With B2GP-PLYP-D3(BJ)//ωB97X-D3(BJ), we obtain for the gas-phase dissociative electron attachment e⁻ + SiMe3(NCO) → SiMe3⁻ + NCO (remark: not checked against measurements) a thermochemical threshold at 0 K of 4.69 eV.

Calculations on an O atom (bonded to 1 In, 2 Ga and 1 Zn; 2.53 Å from the defect) at an O vacancy (charge 0; the missing O was bonded to 1 In, 1 Ga and 2 Zn; nearest metals Ga at 1.5 Å, In at 1.9 Å, Zn at 2.4 Å, Zn at 2.5 Å and Zn at 3.6 Å) in underdense amorphous InGaZnO4 of density 5.24 g/cm³ with LAK on r2SCAN geometries (remark: such values missed their lab check; a learned potential made the glass) yield a NQCC C_Q for ¹⁷O of -3.30 MHz.